Calculated properties

At the SCAN level, cubic Be3HgSe4 (space group P-43m, No. 215) shows a mh* (harmonic average over directions) of 0.367 m₀ and an energy of mixing ΔE_mix (reference states: HgSe and BeSe, both in space group F-43m) of 85.10 meV per atom.
At the mBJ level, Ba2HfZrSn4O14 (space group C2) shows a mh* (harmonic average over directions) of 2.362 m₀.
At the PBEsol level, cubic CsVN2 (space group Fd-3m, No. 227) (remark: doubtful) shows a mh* (harmonic average over directions) of 0.253 m₀.
According to LDA, TlAu3O6 (space group C2/m) has a mh* (harmonic average over directions) of 1.244 m₀.
According to r2SCAN, tetragonal ordered AlP0.2Sb0.8 (space group I-4, No. 82) has a mh* (harmonic average over directions) of 0.264 m₀.
At the r2SCAN level, tetragonal Li2AgAsSe4 (space group I-42m, No. 121) shows a mh* (harmonic average over directions) of 1.176 m₀, a Voigt–Reuss–Hill shear modulus of 11.22 GPa, a Young's modulus E in the Hill approximation of 30.33 GPa, an elastic stiffness c11 of 47.67 GPa, an elastic stiffness c12 of 32.83 GPa and an elastic stiffness c13 of 28.78 GPa.
According to r2SCAN+D3(BJ), a freestanding sheet of rhombohedral TiSnPtS6 (space group R3, No. 146) (2 layers) has a mh* (harmonic average over directions) of 0.512 m₀.
According to rVV10, a freestanding sheet of monoclinic InAt3 (space group C2/m, No. 12) (2 layers) (remark: doubtful) has a mh* (harmonic average over directions) of 0.524 m₀.
According to HSE12+SOC, trigonal CsPdO6I (space group P312, No. 149) (remark: doubtful) has a mh* (harmonic average over directions) of 2.755 m₀.
According to vdW-DF, a freestanding sheet of monoclinic In2Sb4Te9 (space group Cm, No. 8) (2 layers) has a mh* (harmonic average over directions) of 0.398 m₀.
According to MVS, rhombohedral rubidium niobate (RbNbO3) (space group R3m, No. 160) (remark: doubtful) has a mh* (harmonic average over directions) of 1.749 m₀.
At the r2SCAN+rVV10 level, rhombohedral germanium diiodide (GeI2) (space group R-3m, No. 166) shows a mh* (harmonic average over directions) of 1.457 m₀.
At the PBEsol level, monoclinic BaGaTaO5 (space group C2/c, No. 15) shows a mh* (harmonic average over directions) of 2.773 m₀.
According to r2SCAN, monoclinic Al3Ga3PAs2Sb3 (space group Cm, No. 8) has a mh* (harmonic average over directions) of 0.164 m₀ and an energy of mixing ΔE_mix (reference states: Ga6PAs2Sb3 and Al6PAs2Sb3, both in space group Cm) of 21.21 meV per atom.
According to HSE06+D3, monoclinic CoAsO4 (space group C2/m, No. 12) (remark: doubtful) has a mh* (harmonic average over directions) of 2.672 m₀.
At the HISS level, cubic MgNbRuAl (space group F-43m, No. 216) (remark: doubtful) shows a mh* (harmonic average over directions) of 0.496 m₀.
At the WC level, rhombohedral BaSr2V2O8 (space group R3m, No. 160) shows a mh* (harmonic average over directions) of 2.198 m₀.
At the PBEsol level, monoclinic CsNa2TaSe3S (space group Cm, No. 8) shows a mh* (harmonic average over directions) of 1.019 m₀, a Voigt–Reuss–Hill shear modulus of 6.13 GPa, a Young's modulus E in the Hill approximation of 16.30 GPa, a frequency of the highest optical mode at Γ in the computed cell of 415.5 cm^-1, an energy of mixing ΔE_mix (reference states: CsNa2TaS4 and CsNa2TaSe4, both in space group I-42m) of -1.138 meV per atom and a νH of 0.330.
At the rMS-RPBEl level, orthorhombic Ta3V3N10 (space group Amm2, No. 38) shows a mh* (harmonic average over directions) of 0.433 m₀.
At the HISS level, tetragonal Nb2CoIrPb2 (space group P-4m2, No. 115) shows a mh* (harmonic average over directions) of 0.449 m₀, a Voigt–Reuss–Hill shear modulus of 71.39 GPa, a Young's modulus E in the Hill approximation of 189.2 GPa, an energy of mixing ΔE_mix (reference states: NbIrPb and NbCoPb, both in space group F-43m) of 18.44 meV per atom, a νH of 0.325 and a polycrystalline longitudinal sound velocity of 4.711 km s⁻¹.
At the r2SCAN level, MgCd2HgSeTe3 (space group P1) shows a mh* (harmonic average over directions) of 0.247 m₀ and an energy of mixing ΔE_mix (reference states: MgCd3SeTe3 and MgHg3SeTe3, both in space group Cm) of -1.095 meV per atom.
At the SOGGA11 level, orthorhombic Rb3Li3Zn2CdS6 (space group F222, No. 22) (remark: doubtful) shows a mh* (harmonic average over directions) of 1.063 m₀.
According to PBEsol, monoclinic MgCdZn3Te5 (space group Cm, No. 8) has a mh* (harmonic average over directions) of 0.228 m₀, a Voigt–Reuss–Hill shear modulus of 18.34 GPa, a Young's modulus E in the Hill approximation of 48.44 GPa, a νH of 0.321 and a polycrystalline longitudinal sound velocity of 3.603 km s⁻¹.
At the HSE06 level, cubic BaPbHf2O6 (space group Fm-3m, No. 225) (remark: doubtful) shows a mh* (harmonic average over directions) of 1.523 m₀.